Computed values

Q: What does DFT-r2SCAN give for substitutional Sn on the Al site at the Σ3 (112)[1-10] symmetric tilt grain boundary of CsCl-type NiAl (preferred segregation site, areal solute density 1/0.80 nm⁻²)?
A: The solute-to-nearest-Ni distance for the Sn solute is 2.54 Å, the solute-to-nearest-Al distance for the Sn solute is 2.95 Å, the Bader charge of the Sn solute is 0.13 e and the V_Vor(Sn solute) is 13.3 Å³.